With r2SCAN meta-GGA, we obtain for H at the fcc Al Σ5 (310)[001] symmetric tilt GB (area per solute atom of 1.01 nm²) (remark: this method missed its lab check) a min E_seg vs. interstitial solute in bulk Al (E_seg < 0: segregation favored) of -0.37 eV.